Computed values

Within DD-PBE0 on HSE06 geometries, Au on Si's site in 3C-SiC (F-43m) (3C polytype, charge -1, spin 1, about C3v symmetry, nucleus: C with 3 Si at 1.81 to 1.82 Å and 1 Au at 2.11 Å, 2.11 Å from the atom with the most spin) (remark: the ground state is unsure) is found to have an A_iso(¹³C) of -3.50 MHz, an anisotropic ¹³C HFC A_aniso (A∥ = A_iso + 2A_aniso) of -1.36 MHz and a Voronoi spin population of the atom of 0.040 electrons.

Be on C's site next to S on C's site in C (Fd-3m) (charge -1, spin 1/2, about Cs symmetry, nucleus: C with 3 C at 1.51 to 1.55 Å and 1 S at 1.70 Å, 1.7 Å from the atom with the most spin, mean of 2 alike) was studied in HSE06, where its A_iso(¹³C) equals 70.7 MHz, its anisotropic ¹³C HFC A_aniso (A∥ = A_iso + 2A_aniso) equals 4.29 MHz, its Voronoi spin population of the atom equals 0.055 electrons, its s-projected spin magnetization within the atom's PAW sphere equals 0.009 electrons and its p-orbital spin population in the atom's PAW sphere equals 0.016 electrons.